At the PBE level, cubic Laves phase LuAl₂ [No. 227] (+0.75% biaxial strain in the (001) plane) shows a volume per atom of 19.7 Å³ per atom.
According to PBEsol, WO2 [P42/mnm] (on the lattice of HfO2) has a DOS within ~0.2 eV of E_F of 0.838 states/eV per atom.
At the PBE0@PBE level, ordered ZnSe₀.₅Te₀.₅ [No. 160] (+2% uniaxial strain along [0001], other dimensions held) shows a theoretical lowest direct bandgap of 1.999 eV. Experiment gives unstrained ZnSe0.5Te0.5 (alloy, F-43m) a band gap of 2.3 eV.
According to SevenNet-l3i5 (machine-learned potential), Sr₂ZnBi₂ [No. 72] (+1.2% uniaxial strain along [001]) has an energy relative to the unstrained structure of 0.462 meV per atom and a uniaxial stress (+ tensile, − compressive) of 0.345 GPa.
According to SevenNet-l3i5 (machine-learned potential), TiNbN₂ [No. 187] has a Hill-averaged shear modulus G_H of 121.3 GPa, a VRH Young's modulus of 318.7 GPa, an elastic stiffness constant C11 of 537.3 GPa, an elastic stiffness constant C12 of 231.3 GPa, an elastic stiffness constant C13 of 163.5 GPa and an elastic stiffness constant C33 of 411.7 GPa.
According to PBEsol, Al₆P₅As [No. 156] (-1% biaxial strain in the (0001) plane) has a cell length a of 3.854 Å, a cell length c of 19.18 Å, a crystallographic density D_x of 2.636 g/cm³, a mean nearest-neighbour (NN) spacing of 2.367 Å, a minimum distance from Al to its nearest neighbors of 2.363 Å and a maximum first-shell Al–neighbour separation r_max of 2.449 Å.
According to PBE+U, KMgNiF₆ [No. 74] has a max. atomic spin moment m_s of 2.330 Bohr magnetons.
According to PBE, Sn₄Ge₃C [No. 215] (remark: doubtful) has a DOS within ~0.2 eV of E_F of 0.135 states/eV per atom.